Computed values

crystal; space group; system; theory; remark; result
Al2Y; Cmmm; -; DFT-r2SCAN; -; magnetization M 0.0 μB/atom
CaPt3O4; Pm-3n; -; DFT-r2SCAN; -; "ρ 11.71 g cm⁻³; E_hull (compound itself excluded from the hull) 27 meV/atom; cohesion energy 5.05 eV/atom; total DOS at the Fermi energy 0.13 per eV per atom"
Zr4Sb2O; I4/mmm; -; DFT-r2SCAN; -; theoretical energy band gap 0.0 eV
Sr2CuO4; P-1; -; r2SCAN+U+rVV10; -; magnetization M 0.0 μB/atom
Ni3MgN(110) surface; Pm-3m; spin polarization neglected; DFT-r2SCAN; -; surface formation energy 1.9 J/m^2
Nb2GaO5; P21/m; -; DFT-r2SCAN; -; magnetization M 0.0 μB/atom
Sr2GeVO6; I4/mmm; ion: O, by: vacancy, directions: 3; r2SCAN+U (on a learned potential's structures, which DFT didn't relax again where its forces were small, with any size correction from that potential's own relaxations); here with no correction for the supercell's size; activation barrier for oxygen vacancy migration in three dimensions 0.40 eV
PbS; P21/c; -; r2SCAN+rVV10; -; magnetization M 0.0 μB/atom
NASICON-type Zr2Na4Si3O12; -; ion: Na, by: vacancy, directions: 1; a learned potential (on structures that it relaxed and DFT didn't); -; ML-potential V_Na hopping barrier E_mig for the easiest percolating pathway 0.13 eV
Re3VSc2; R-3m; -; DFT-r2SCAN; -; formation energy per atom -0.3 eV/atom
ReGaO5; Pnma; -; DFT-r2SCAN; -; "ρ 3.69 g cm⁻³; E_hull (compound itself excluded from the hull) 129 meV/atom; cohesion energy 5.21 eV/atom"
C15 Rh2Y(311) surface; -; -; DFT-r2SCAN; on (311), with the saddle 0.07 eV below the gas; energy barrier for dissociating gaseous N2 on the surface (r²SCAN) 0.00 eV
CuLi2N; P-3m1; -; DFT-r2SCAN; -; V/N 11 Å³/atom
GaSbO3; R-3; -; DFT-HSE06; -; "theoretical direct band gap 4.65 eV; theoretical electronic band gap Eg with SOC included 4.25 eV"
Zr2SiAs(10-10) surface; P63/mmc; -; DFT-r2SCAN; -; work function φ 4.1 eV
C54 TiSi2(111) surface; -; -; DFT-r2SCAN; on (111), nearest to Ti; energy barrier for dissociating gaseous H2 on the surface (r²SCAN) 0.16 eV
SnLi3F6; R-3; -; r2SCAN+rVV10; -; "ρ 3.43 g cm⁻³; E_hull (compound itself excluded from the hull) 119 meV/atom; cohesion energy 4.24 eV/atom"
Nb2MgPb2O10; P21; -; DFT-r2SCAN; -; formation energy per atom -2.1 eV/atom
Ti3HfC2S3(0001) surface; R3m; slab: large; DFT-r2SCAN; -; "Ead of H using r²SCAN -0.19 eV; ΔE_OH* (r2SCAN) 0.98 eV; difference in adsorption energy (H minus OH) at the r2SCAN level -1.17 eV"
Hf2MgN2Se2; R-3m; -; r2SCAN+rVV10; -; magnetization M 0.0 μB/atom
Ag3PbZn4InAs6O24; C2; -; DFT-r2SCAN; -; "G 36 GPa; Young's modulus E 96 GPa"
Cd3TeSe2; P3m1; -; r2SCAN+rVV10; -; B0 49 GPa
Mn3Ge2O(PO4)6; R-3; -; r2SCAN+U; -; "G 55 GPa; Young's modulus E 129 GPa"
Sn3GeTe4; R3m; -; r2SCAN+rVV10; -; formation energy per atom -0.2 eV/atom